| formula | space group | theory | result | lab value |
|---|---|---|---|---|
| Ni2FeO2(BO3) | Cmcm | r2SCAN+U | density 5.18 g/cm³ | Ni2FeO2(BO3) (bonaccordite, Pbam): density 5.19 g/cm³ (calculated from X-ray cell) |
| Ir₂O₃ | #2 | DFT-r2SCAN | density 13.02 g/cm³; energy above competing phases 112 meV/atom; cohesive energy 5.30 eV/atom; states at Fermi level 0.56 per eV per atom | - |